First-principles data

[one-shot HSE06 on r2SCAN+rVV10 orbitals and geometries] Pca2_1 HfO2 (001) slab in vacuum (6 cation layers), polar axis c, with 2 × (O added as a peroxide) on each face per 26 Å² cell, faces named by its polarization as cut (remark: not checked against measurements): energy of the crystal that it was cut from relative to the bulk monoclinic (P21/c) phase = 71.9 meV per cation
[PBEsol + Boltzmann transport with a constant mean free path] HfSn2 (P6222), r2SCAN structure (remark: not checked against measurements): transverse orbital magnetoresistance Δρ/ρ (averaged over three axes, with field times mean free path at 100 T nm) = 1.1 %, transverse orbital magnetoresistance Δρ/ρ (averaged over three axes, with field times mean free path at 1000 T nm) = 43 %, longitudinal orbital magnetoresistance Δρ/ρ (averaged over three axes, with field times mean free path at 100 T nm) = 0.74 %, longitudinal orbital magnetoresistance Δρ/ρ (averaged over three axes, with field times mean free path at 1000 T nm) = 20 %
[PBEsol ΔSCF on r2SCAN+rVV10 geometries] bare W(110), C atom (in CH3; bonded to 3 H, and to 3 W of the surface) of the adsorbed product of the step SiMe3* → SiMe2* + Me* (earlier: SiMe3(NMe2) dissociates at its bond to NMe2), coverage 0.88 per nm² (remark: not checked against measurements; the product may have lower forms): core-level C 1s binding-energy shift (relative to C bonded to 3 H and Si in gaseous SiMe3(NMe2), after adding the adsorbate-free surface's work function) = -0.21 eV
[PBEsol on rescaled r2SCAN geometries] Cu (Fm-3m), Cl-F pair (Cl on Cu's site and F on Cu's site), 108-site supercell (remark: the same calculation in r2SCAN missed its lab check on indium's pairs in Cu and Ag; the two sharing one site, which wasn't tried, may be lower): binding energy (of the most stable configuration found, positive if they attract) = 0.718 eV